DFT results

crystal & system & method & remark & result \\
\hline
amorphous mixed oxide of indium, gallium and zinc in the atomic proportions 2:1:2 & O atom (bonded to 2 In and 2 Zn; 3.87 Å from the defect) at an O vacancy (charge +2; the missing O was bonded to 2 In, 1 Ga and 1 Zn; nearest metals Zn at 2.0 Å, Ga at 2.5 Å, In at 2.6 Å, In at 2.7 Å and Ga at 2.8 Å) & LAK on r²SCAN geometries & such values missed their lab check; a learned potential made the glass & ¹⁷O QCC (C_Q) -2.63 MHz \\
amorphous mixed oxide of indium, gallium and zinc in the atomic proportions 3:1:1 & O atom (bonded to 4 In; 3.66 Å from the defect) at interstitial H (charge +1; as a hydroxyl; nearest metals In at 2.6 Å, Ga at 2.7 Å, In at 2.7 Å, In at 2.8 Å and In at 2.8 Å) & DFT (r2SCAN) & such values missed their lab check; a learned potential made the glass & ¹⁷O QCC (C_Q) 4.08 MHz; EFG tensor asymmetry 0.46 \\
amorphous In-Zn oxide (In:Zn = 2:1) & O atom (bonded to 2 In and 2 Zn at 1.89 to 2.21 Å), defect-free, quenched sample 4 & HSE06 on r²SCAN geometries & such values missed their lab check; a learned potential made the glass & ¹⁷O QCC (C_Q) -2.05 MHz \\
a-GaZnO (Ga:Zn = 1:1) & O atom (bonded to 2 Ga and 1 Zn; 2.90 Å from the defect) at an O vacancy holding one H (charge +1; as H on metal; the missing O was bonded to 3 Ga; nearest metals Ga at 1.9 Å, Ga at 2.4 Å, Ga at 2.8 Å, Zn at 2.9 Å and Zn at 3.4 Å) & DFT (r2SCAN) & such values missed their lab check; a learned potential made the glass & ¹⁷O QCC (C_Q) 4.73 MHz; EFG tensor asymmetry 0.81 \\
a-InGaO (In:Ga = 2:1) & O atom (bonded to 2 In and 1 Ga at 1.93 to 2.13 Å), pristine, quenched model 8 & DFT (r2SCAN) & such values missed their lab check; a learned potential made the glass & ¹⁷O QCC (C_Q) 5.67 MHz; EFG tensor asymmetry 0.34 \\
amorphous mixed oxide of indium, gallium and zinc in the atomic proportions 4:1:1 & O atom (bonded to 2 In and 1 Ga; 3.76 Å from the defect) at an O vacancy holding two H (charge 0; as two H on metals; the missing O was bonded to 3 In and 1 Zn; nearest metals In at 2.2 Å, Zn at 2.2 Å, In at 2.3 Å, In at 2.5 Å and Ga at 3.2 Å) & DFT (r2SCAN) & such values missed their lab check; a learned potential made the glass & ¹⁷O QCC (C_Q) 5.29 MHz; EFG tensor asymmetry 0.56 \\
amorphous-phase In₂O₃ & O atom (bonded to 4 In; 2.87 Å from the defect) at an O vacancy holding two H (charge 0; as two H on metals; the missing O was bonded to 3 In; nearest metals In at 2.2 Å, In at 2.3 Å, In at 2.4 Å, In at 3.2 Å and In at 3.2 Å) & DFT (r2SCAN) & such values missed their lab check; a learned potential made the glass & ¹⁷O QCC (C_Q) 1.59 MHz; EFG tensor asymmetry 0.66 \\
amorphous-phase Ga₂O₃ & O atom (bonded to 3 Ga; 3.00 Å from the defect) at interstitial H (charge +1; as a hydroxyl; nearest metals Ga at 2.3 Å, Ga at 2.4 Å, Ga at 2.7 Å, Ga at 2.7 Å and Ga at 3.0 Å) & LAK on r²SCAN geometries & such values missed their lab check; a learned potential made the glass & ¹⁷O QCC (C_Q) 4.11 MHz \\
a-InGaZnO₄ model prepared by cooling at 270 K/ps & O atom (bonded to 2 In, 1 Ga and 1 Zn; to 1 In, 1 Ga and 2 Zn without the defect; 2.00 Å from the defect) at an O vacancy with one H 4.0 Å away (charge +1; as H on metal; the missing O was bonded to 1 In and 2 Zn; the metals nearest to the vacant site are Zn at 1.8 Å, In at 2.2 Å, Zn at 2.3 Å, In at 2.8 Å and Ga at 3.1 Å) & HSE06 on r²SCAN geometries & such values missed their lab check; a learned potential made the glass; includes a lasting rearrangement of the glass & ¹⁷O QCC (C_Q) -2.43 MHz \\
amorphous mixed oxide of indium, gallium and zinc in the atomic proportions 2:1:3 & O atom (bonded to 2 In, 1 Ga and 1 Zn; 2.76 Å from the defect) at an O vacancy (charge 0; the missing O was bonded to 2 In and 2 Zn; nearest metals In at 1.6 Å, Zn at 1.8 Å, In at 2.3 Å, Zn at 2.5 Å and Zn at 3.4 Å) & DFT (r2SCAN) & such values missed their lab check; a learned potential made the glass & ¹⁷O QCC (C_Q) -2.36 MHz; EFG tensor asymmetry 0.56 \\
a-InGaO (In:Ga = 1:1) & O atom (bonded to 3 In and 1 Ga; 3.64 Å from the defect) at an O vacancy holding one H (charge +1; as H on metal; the missing O was bonded to 3 In and 1 Ga; nearest metals Ga at 1.9 Å, In at 2.3 Å, In at 2.6 Å, In at 2.7 Å and Ga at 3.6 Å) & HSE06 on r²SCAN geometries & such values missed their lab check; a learned potential made the glass; the sign means little, as η is near 1 & ¹⁷O QCC (C_Q) -1.79 MHz \\
a-InGaO (In:Ga = 1:2) & O atom (bonded to 2 In and 2 Ga; 3.65 Å from the defect) at interstitial H (charge +1; as a hydroxyl; nearest metals Ga at 2.3 Å, In at 2.7 Å, Ga at 3.1 Å, In at 3.3 Å and Ga at 3.3 Å) & DFT (r2SCAN) & such values missed their lab check; a learned potential made the glass & ¹⁷O QCC (C_Q) -1.44 MHz; EFG tensor asymmetry 0.65 \\
amorphous In-Zn oxide (In:Zn = 1:2) & O atom (bonded to 1 In and 3 Zn; 3.54 Å from the defect) at interstitial H (charge -1; as a hydroxyl; nearest metals In at 2.5 Å, In at 2.6 Å, In at 2.8 Å, In at 2.9 Å and In at 3.3 Å) & DFT (r2SCAN) & such values missed their lab check; a learned potential made the glass; metals trap two of the electrons, and in HSE06 such forms are almost never as stable as charge +1; includes a lasting rearrangement of the glass & ¹⁷O QCC (C_Q) -2.54 MHz; EFG tensor asymmetry 0.07 \\
amorphous mixed oxide of indium, gallium and zinc in the atomic proportions 3:2:1 & O atom (bonded to 3 In and 1 Zn; 3.06 Å from the defect) at an O vacancy holding two H (charge +2; as one H on metal and a hydroxyl; the missing O was bonded to 1 In, 1 Ga and 1 Zn; nearest metals Zn at 1.9 Å, Ga at 1.9 Å, In at 2.3 Å, Ga at 3.3 Å and In at 3.7 Å) & DFT (r2SCAN) & such values missed their lab check; a learned potential made the glass; the sign means little, as η is near 1 & ¹⁷O QCC (C_Q) -1.95 MHz; EFG tensor asymmetry 0.93 \\
a-GaZnO (Ga:Zn = 5:1) & O atom (bonded to 3 Ga; 2.91 Å from the defect) at interstitial H (charge -1; as H on metal; nearest metals Ga at 1.5 Å, Ga at 2.5 Å, Ga at 2.8 Å, Ga at 2.9 Å and Ga at 2.9 Å) & DFT (r2SCAN) & such values missed their lab check; a learned potential made the glass; usually not the lowest form at this charge; includes a lasting rearrangement of the glass & ¹⁷O QCC (C_Q) 5.31 MHz; EFG tensor asymmetry 0.37 \\
a-InGaO (In:Ga = 1:5) & O atom (bonded to 1 In and 2 Ga; to 1 In and 3 Ga without the defect; 3.62 Å from the defect) at interstitial H (charge -1; as a hydroxyl; nearest metals Ga at 2.2 Å, In at 2.6 Å, Ga at 2.8 Å, Ga at 2.8 Å and Ga at 3.1 Å) & DFT (r2SCAN) & such values missed their lab check; a learned potential made the glass; metals trap two of the electrons, and in HSE06 such forms are almost never as stable as charge +1; includes a lasting rearrangement of the glass & ¹⁷O QCC (C_Q) 5.61 MHz; EFG tensor asymmetry 0.18 \\
amorphous mixed oxide of indium, gallium and zinc in the atomic proportions 3:1:2 & O atom (bonded to 3 In and 1 Zn; 3.95 Å from the defect) at interstitial H (charge -1; as a hydroxyl; nearest metals Ga at 2.3 Å, In at 2.6 Å, In at 2.8 Å, In at 2.8 Å and Ga at 3.0 Å) & DFT (r2SCAN) & such values missed their lab check; a learned potential made the glass; it may ionize in a larger cell; metals trap two of the electrons, and in HSE06 such forms are almost never as stable as charge +1 & ¹⁷O QCC (C_Q) -3.40 MHz; EFG tensor asymmetry 0.33 \\
a-InGaO (In:Ga = 3:1) & O atom (bonded to 3 In and 1 Ga; 2.70 Å from the defect) at an O vacancy with one H 2.3 Å away (charge -1; as H on metal; the missing O was bonded to 4 In; the metals nearest to the vacant site are Ga at 1.6 Å, In at 2.2 Å, In at 2.3 Å, In at 2.6 Å and In at 3.7 Å) & HSE06 on r²SCAN geometries & such values missed their lab check; a learned potential made the glass; it may ionize in a larger cell; metals trap two of the electrons, and in HSE06 such forms are almost never as stable as charge +1 & ¹⁷O QCC (C_Q) 3.69 MHz \\
amorphous mixed oxide of indium, gallium and zinc in the atomic proportions 5:1:3 & O atom (bonded to 3 In; 3.25 Å from the defect) at interstitial H (charge +1; as a hydroxyl; nearest metals In at 2.5 Å, Ga at 2.5 Å, Zn at 2.9 Å, In at 2.9 Å and In at 3.1 Å) & DFT (r2SCAN) & such values missed their lab check; a learned potential made the glass; includes a lasting rearrangement of the glass & ¹⁷O QCC (C_Q) 4.41 MHz; EFG tensor asymmetry 0.32 \\
a-GaZnO (Ga:Zn = 1:2) & O atom (bonded to 1 Ga and 2 Zn; 3.33 Å from the defect) at an O vacancy (charge +2; the missing O was bonded to 2 Ga and 1 Zn; nearest metals Zn at 2.8 Å, Ga at 2.9 Å, Ga at 3.0 Å, Zn at 3.0 Å and Ga at 3.3 Å) & LAK on r²SCAN geometries & such values missed their lab check; a learned potential made the glass; includes a lasting rearrangement of the glass & ¹⁷O QCC (C_Q) 3.24 MHz \\
amorphous mixed oxide of indium, gallium and zinc in the atomic proportions 1:4:1 & O atom (bonded to 2 Ga and 1 Zn; 2.76 Å from the defect) at interstitial H (charge -1; as a hydroxyl; nearest metals Ga at 2.5 Å, Zn at 2.5 Å, Ga at 2.5 Å, Ga at 2.5 Å and Ga at 2.7 Å) & LAK on r²SCAN geometries & such values missed their lab check; a learned potential made the glass; metals trap two of the electrons, and in HSE06 such forms are almost never as stable as charge +1; includes a lasting rearrangement of the glass & ¹⁷O QCC (C_Q) 4.33 MHz \\
amorphous mixed oxide of indium, gallium and zinc in the atomic proportions 2:3:1 & O atom (bonded to 2 Ga and 1 Zn; 2.66 Å from the defect) at an O vacancy with one H 2.0 Å away (charge -1; as H on metal; the missing O was bonded to 1 In and 2 Ga; the metals nearest to the vacant site are In at 1.5 Å, Ga at 2.0 Å, Ga at 2.6 Å, Zn at 3.3 Å and Ga at 3.4 Å) & HSE06 on r²SCAN geometries & such values missed their lab check; a learned potential made the glass; it may ionize in a larger cell; metals trap two of the electrons, and in HSE06 such forms are almost never as stable as charge +1 & ¹⁷O QCC (C_Q) 5.79 MHz \\
amorphous mixed oxide of indium, gallium and zinc in the atomic proportions 5:1:6 & O atom (bonded to 2 In and 2 Zn; 3.45 Å from the defect) at an O vacancy with one H 2.0 Å away (charge -1; as H on metal; the missing O was bonded to 1 In, 1 Ga and 1 Zn; the metals nearest to the vacant site are Zn at 1.6 Å, Ga at 1.7 Å, In at 2.3 Å, Zn at 3.4 Å and In at 3.4 Å) & HSE06 on r²SCAN geometries & such values missed their lab check; a learned potential made the glass; it may ionize in a larger cell; metals trap two of the electrons, and in HSE06 such forms are almost never as stable as charge +1 & ¹⁷O QCC (C_Q) 2.56 MHz \\
amorphous In-Ga-Zn oxide (In:Ga:Zn = 1:2:1) & O atom (bonded to 1 In, 2 Ga and 1 Zn; 3.74 Å from the defect) at an O vacancy holding one H (charge +1; as H on metal; the missing O was bonded to 1 In and 2 Zn; nearest metals Zn at 1.9 Å, In at 1.9 Å, Zn at 1.9 Å, Ga at 3.5 Å and Ga at 3.7 Å) & DFT (r2SCAN) & such values missed their lab check; a learned potential made the glass; includes a lasting rearrangement of the glass & ¹⁷O QCC (C_Q) 0.75 MHz; EFG tensor asymmetry 0.87 \\